| crystal | symmetry | functional | remark | enthalpy of formation [eV atom⁻¹] |
|---|---|---|---|---|
| Cs1 F1 S3 | R3m, #160 | PBEsol+D3(BJ) | doubtful: it includes the strain energy of another functional's geometry | -0.73 |